Computed values

Within HSE06 hybrid DFT, Cr2SbTe6 [P-31m] (remark: not the ground state) is found to have a calculated E_g of 0.00 eV.
Within DFT-LDA, S5Se3Sn2TaTi [Pm] is found to have a calculated E_g of 0.00 eV.
cotunnite PbCl2 [Pnma] was studied in HSE06 hybrid DFT, where its calculated E_g equals 4.14 eV. As measured, PbCl2 (Pnma) has a band gap of 4.88 eV (orthorhombic, 298 K).
A (11-20)-oriented surface of As2LaPd2Sr [P-3m1] (film thickness 8.6 Å) was studied in HSE06 hybrid DFT, where its calculated E_g equals 0.00 eV.
CrNbSi [P-62m] was studied in HSE06 hybrid DFT, where its calculated E_g equals 0.00 eV.
AlGaMn2Nb2Ni2 [P-4m2] was studied in TPSS, where its calculated E_g equals 0.00 eV.
GePb6Se8Sn [Cm] was studied in PBE0-1/3, where its calculated E_g equals 1.37 eV.
Ni2ScZr [Fm-3m] was studied in r2SCAN meta-GGA, where its calculated E_g equals 0.00 eV.
A (100)-oriented surface of Ca2MgSe3 [Immm] (film thickness 8.1 Å) was studied in r2SCAN meta-GGA, where its calculated E_g equals 1.97 eV.
Within HSE12, a (11-20)-oriented surface of As3Cd2KZn2 [R-3m] (film thickness 8.4 Å) is found to have a calculated E_g of 1.37 eV.
Within HISS, a (110)-oriented surface of GaSc2Zn [Fm-3m] (film thickness 4.7 Å) is found to have a calculated E_g of 0.00 eV.
A film with its surfaces parallel to the (110) planes of CoGaSc2 (approximately 9 Å thick, with Cu on the outermost Ga sites) was studied in r2SCAN meta-GGA, where its calculated E_g equals 0.00 eV.
Within HSE06 hybrid DFT, a film with its surfaces parallel to the (100) planes of CaMgSb2 (~9 Å thick ({100} of the parent tetragonal lattice), outermost Mg replaced by Li) is found to have a calculated E_g of 0.00 eV.
A (110)-oriented surface of HfPdTaTi [P4mm] (film thickness 11.4 Å) was studied in HISS, where its calculated E_g equals 0.00 eV.
Within DFT (PBEsol), a (010)-oriented surface of Ga2IrLa5 [Pbam] (film thickness 12.1 Å) is found to have a calculated E_g of 0.00 eV.
Within HSE06 hybrid DFT, C2SiTi [Pmc2_1] is found to have a calculated E_g of 1.40 eV.
A (11-20)-oriented surface of AgBaSi [P6_3/mmc] (film thickness 8.7 Å) was studied in HISS, where its calculated E_g equals 0.00 eV.
Na4InBr5 [I4/m] was studied in HSE06 hybrid DFT, where its calculated E_g equals 3.36 eV.
Within HSE06 hybrid DFT, the (0001) surface of Co3Sn4 [R-3m] (8.8 Å film) is found to have a calculated E_g of 0.00 eV.
Within HISS, a (001)-oriented surface of pyrite-type iron ditelluride (film thickness 6.2 Å) is found to have a calculated E_g of 2.16 eV. Experimentally, bulk FeTe2 (Pnnm) has a band gap of 0.92 eV (thermal gap).
Ge6MoV2 [C222] was studied in HSE06 hybrid DFT, where its calculated E_g equals 0.00 eV.
Within r2SCAN+rVV10, Ag6Au2Mn [C2/m] is found to have a calculated E_g of 0.00 eV.
Within HSE06 hybrid DFT, CsCrSe2 [R-3m] is found to have a calculated E_g of 1.70 eV.
Within r2SCAN-L, As3Y2Zr [I4/mmm] is found to have a calculated E_g of 0.00 eV.